hexagonal MoWSe2Te2 in P-6m2, No. 187 / HSE06@PBE / calculated minimum vertical band gap 0.980 eV